Computed values

When VNi2Zn(110) surface (P4/mmm) (7.2 Å thick) is calculated with r2SCAN, the work function Φ is 4.59 eV.
We ran MVS on YAu3(001) surface (Pmmn) (15.3 Å thick) and found that its work function Φ is 3.52 eV.